Q: What does HSE06 give for Cd3Zn2Se2Te3 (space group Imm2) (-1% biaxial strain in the (010) plane)?
A: The volume per atom is 29.7 Å^3/atom.